With r2SCAN, we obtain for Sc5Ni2As (I4/mcm, #140) an intensity reflection coefficient at 450 nm of 42 %, an intensity reflection coefficient at 550 nm of 45 %, an intensity reflection coefficient at 633 nm of 53 % and an intensity reflection coefficient at 650 nm of 53 %.
With r²SCAN shifted to the HSE06 gap, we obtain for LaSc(PO4)2 (P-3m1) a direct absorption onset at α = 1 μm⁻¹ of 6.21 eV, a calculated optical absorption onset relative to Eg of 0.35 eV, a direct absorption onset at α = 10 μm⁻¹ of 6.39 eV, a coefficient of direct absorption for 589 nm light of 0.00 per μm and an ideal PCE at 0.5 μm absorber thickness (direct transitions only) of 0.0 %.
Calculations on SrMg5Ge3 (Cmcm) with r2SCAN yield an E_form of -0.38 eV per atom.
With r2SCAN, we obtain for BaPdSn (P2_1/c, #14) a first-neighbor distance r(Pd–Sn) of 2.65 Å and a first-neighbor distance r(Ba–Pd) of 3.07 Å.
With HSE06, we obtain for NiVO(PO4)2 (Pnma, #62) a calculated E_gap of 1.34 eV.
Calculations on HgSn2Bi2 (C2/m, #12) with r²SCAN+rVV10 yield a Bi 6s orbital occupancy per atom of 1.9, a barycentre of the filled part of the Bi 6s band referenced to the Fermi energy of -10.85 eV, a Bi 6p orbital occupancy per atom of 3.2 and a barycentre of the filled part of the Bi 6p band referenced to the Fermi energy of -2.72 eV.
With r2SCAN, we obtain for SrPd2P (Pnma, #62) a calculated E_gap of 0.00 eV.
Calculations on Tl5Hg2I4Br5 (I4/mcm, #140) with r²SCAN+rVV10 yield a conduction-band density-of-states effective mass of 2.7 m₀, an effective density of states in the conduction band at 300 K of 1.1e+20 cm⁻³, an energy distance from the lowest conduction band to the next of 0.00 eV, a mh* of 1.8 m₀, a m*_DOS,h of 1.6 m₀ and a valence band effective density of states Nv at 300 K of 5.2e+19 cm⁻³.
With r²SCAN+U, we obtain for Na2CeCrF8 (P-1) a first-neighbor distance r(Cr–F) of 1.90 Å, a first-neighbor distance r(Ce–F) of 2.20 Å and a first-neighbor distance r(Na–F) of 2.28 Å.
With r2SCAN, we obtain for Sr3CaRhO6 (R-3c, #167) an average Bader charge of Sr of 1.59 e, an average Bader charge of Ca of 1.51 e, an average Bader charge of Rh of 1.47 e and an average Bader charge of O of -1.29 e.
Calculations on Cs2RbPb2Cl7 (I4/mmm, #139) with r²SCAN+rVV10 yield a Cs 5p orbital occupancy per atom of 6.0, a centroid of the occupied Cs 5p PDOS (E_VBM = 0) of -7.88 eV, a Rb 4p orbital occupancy per atom of 6.0, a centroid of the occupied Rb 4p PDOS (E_VBM = 0) of -10.76 eV, a Pb 6s orbital occupancy per atom of 1.9 and a centroid of the occupied Pb 6s PDOS (E_VBM = 0) of -6.53 eV.
With r²SCAN with spin–orbit coupling, we obtain for ordered CdSiAs0.5P1.5 (C2, #5) a spin splitting ΔEVB of 3 meV, a valence-band spin-splitting coefficient α of 0.17 eV Å, a CB spin splitting of 1 meV and a k-linear conduction-band spin-splitting coefficient of 0.10 eV Å.
Calculations on Sc5Ir4Pd (P4/mmm, #123) with r2SCAN yield a real dielectric function ε1(633 nm) of -8.0 and an imaginary part of the dielectric function at 633 nm of 12.
With r2SCAN, we obtain for Sr5Ga2Ge (I4/mcm) a density of states at the Fermi level of 0.48 per eV per atom.
Calculations on ZrAgAu (P2_1/m, #11) with r2SCAN yield a density of states at the Fermi level of 0.29 per eV per atom.
Calculations on LaCoZn2 (Cmcm, #63) with r2SCAN yield a Zn 3d orbital occupancy per atom of 9.9 and a barycentre of the filled part of the Zn 3d band referenced to the Fermi energy of -7.25 eV.
Calculations on Zr2Zn3Al (Pmm2, #25) with r2SCAN yield an unscreened Drude plasma energy of 3.58 eV, a lowest principal unscreened plasma frequency of 3.09 eV, a lowest plasmon energy of 15.63 eV, a solar absorptivity of the opaque material of 49 %, a luminous transmittance of a 10 nm thick film of 28 % and a spectral extent of optical hyperbolicity of 0.00 eV.
Calculations on CeNiF6 (Fm-3m, #225) with r²SCAN+U yield an E_form of -3.30 eV per atom.
Calculations on Rb2NaBP2 (C2/m, #12) with r²SCAN+rVV10 yield a volume of 28.7 Å³ per atom.
In the lab, SnS (orthorhombic, Pnma) shows a hole mass of 0.2 m_e (single crystal, in the basal plane, infrared free-carrier reflection) and a hole mass of 0.95 m_e (density-of-states). Calculations on SnS (P3m1, #156) with r²SCAN+rVV10 yield a hole effective mass mh* in the (001) plane of 1.8 m₀ and a m*h,∥c of 0.20 m₀.
Calculations on ordered K0.5Na1.5AuP (Pm, #6) with r²SCAN shifted to the HSE06 gap yield a calculated optical absorption onset relative to Eg of 0.35 eV, a direct absorption onset at α = 10 μm⁻¹ of 1.63 eV, a coefficient of direct absorption for 589 nm light of 31 per μm and an ideal PCE at 0.5 μm absorber thickness (direct transitions only) of 22.0 %.
Calculations on Cs2NaIrH6 (P-3m1) with r2SCAN yield a band-gap shift per unit pressure of 363 meV/GPa, a calculated volume deformation potential of the band gap aV of -4.45 eV, a calculated V(∂Eg^dir/∂V) of -4.45 eV and a bulk modulus of 12.2 GPa.
Calculations on La2Ag3Al (Fmmm, #69) with r2SCAN yield an E_form of -0.32 eV per atom.
With r²SCAN+U, we obtain for BaMn(SO4)2 (R-3, #148) a me* (∥ ab) of 0.65 m₀ and a me* along c of 0.69 m₀.
Calculations on Ba2Ca2Bi2S (I4/mmm, #139) with r²SCAN+rVV10 shifted to the HSE06 gap yield an ordinary index no at 589 nm (E ⊥ c) of 3.99 and a refractive index at 589 nm for light polarized along c of 3.83.
Calculations on AlTe (P-6m2, #187) with r²SCAN+rVV10 shifted to the HSE06 gap yield an ordinary index no at 589 nm (E ⊥ c) of 3.11 and a refractive index at 589 nm for light polarized along c of 2.92.
Calculations on MgHfN2 (I4_1/amd, #141) with r2SCAN yield a hole effective mass mh* in the (001) plane of 0.60 m₀ and a m*h,∥c of 0.72 m₀.
Calculations on Pu2SiO5 (C2/c, #15) with r²SCAN+U yield a Pu 6d orbital occupancy per atom of 1.1, a centroid of the occupied Pu 6d PDOS (E_VBM = 0) of -4.98 eV, a Pu 5f orbital occupancy per atom of 5.2, a centroid of the occupied Pu 5f PDOS (E_VBM = 0) of -0.73 eV, a Si 3p orbital occupancy per atom of 0.9 and a centroid of the occupied Si 3p PDOS (E_VBM = 0) of -6.41 eV.
Calculations on Ca2Pd5Ge2 (P4/mmm) with r2SCAN yield an intensity reflection coefficient at 450 nm of 55 %, an intensity reflection coefficient at 550 nm of 60 %, an intensity reflection coefficient at 633 nm of 63 % and an intensity reflection coefficient at 650 nm of 62 %.
Calculations on AuGaTe2 (P1, #1) with r²SCAN+rVV10 yield a calculated smallest direct gap including spin–orbit coupling (SOC) of 0.80 eV.
Calculations on Cs2HfW3O12 (C2, #5) with r2SCAN yield an O 2p orbital occupancy per atom of 4.9 and a centroid of the occupied O 2p PDOS (E_VBM = 0) of -2.17 eV.
With r²SCAN+rVV10, we obtain for C12H12MnN10O2 (P2_1/c, #14) a first-neighbor distance r(O–H) of 0.99 Å, a first-neighbor distance r(C–H) of 1.08 Å, a smallest nitrogen–nitrogen separation d_min of 1.31 Å, a first-neighbor distance r(C–N) of 1.33 Å and a first-neighbor distance r(Mn–O) of 2.20 Å.